First-principles data

Er6Ga2Al in #71 by r²SCAN+rVV10, for the best-conducting or the mean polarisation (remark: above a zero of ε1 at 0.18 eV that is too damped to count) => lowest plasmon energy (best-conducting or mean polarization) 13.58 eV
PbPtTe in #198 by r²SCAN, intrinsic part, bands filled at 300 K => unconventional spin Hall conductivity (r²SCAN, spin polarisation along the spin flow) 53 ħ/e S/cm, r2SCAN SHC 95 ħ/e S/cm
Mg2HgS3 in #36 by r2SCAN => ΔEf -1.17 eV per atom
PbTiO4 in I41md by r2SCAN => ΔEf -2.07 eV per atom